Calculations on TiTa3Nb2 in Cmmm with GGA-PBEsol yield a volume of 17.4 Å³/atom.
With G₀W₀@HSE06, we obtain for AgCd2GaO4 in I-42m (start: HSE06) a least direct gap by G0W0 from HSE06 of 1.89 eV and an excess of the least direct gap over the band gap by G0W0 from HSE06 of 0.18 eV.
With r2SCAN+rVV10, we obtain for Cs2Au3Bi5 in Ibam a volume of 31.6 Å³/atom.
With r²SCAN, we obtain for Pt5InGe in P4/mmm a volume of 16.4 Å³/atom.
With r²SCAN, we obtain for Ni6AlGe in P4/mmm an energy of formation of -0.34 eV/atom.
With r2SCAN+rVV10, we obtain for Na2CO3 in P63/mmc a density of 2.50 g/cm³, an energy above competing phases of 33 meV/atom and a cohesive energy of 4.96 eV/atom. Experimentally, Na2CO3 (C2/m) has a density of 2.533 g/cm³ (given as specific gravity) and a cohesive energy of 2809.5 kJ/mol (enthalpy of atomisation at 298.15 K).
Calculations on K2GeAs2 (010) in Ibam with r2SCAN+rVV10 yield a semilocal electron affinity of 1.90 eV and a semilocal ionisation energy of 3.01 eV.
With r2SCAN+rVV10, we obtain for AgCuCdSiTe4 (102) in I-4 a semilocal electron affinity of 4.41 eV and a semilocal ionisation energy of 5.05 eV.
With r²SCAN, we obtain for TiNb2C2 (01-15) in R-3m a surface energy of 2.25 J/m2.
With r²SCAN, we obtain for La3Ag5Zn6 in Immm a net moment of 0.00 μB/atom.
With r²SCAN, we obtain for Tb3Cu2Ge4 in C2/m a shear modulus of 61 GPa and a Young's modulus of 150 GPa.
With r²SCAN, we obtain for NiPt3Ga in Cmcm a volume of 14.1 Å³/atom.
With r²SCAN, we obtain for Ti6Fe7Al16 in Fm-3m a volume of 14.4 Å³/atom.
With r²SCAN, we obtain for Ca6GeO8 (311) in Fm-3m a surface energy of 1.31 J/m2.
With r²SCAN, we obtain for the neutral Co vacancy (V(Co)) in Mn6Co5Ga in Cm a change of the net moment by a vacancy of 1.41 μB.
Calculations on Sc5O2 in C2/m with r²SCAN yield a bulk modulus of 102 GPa.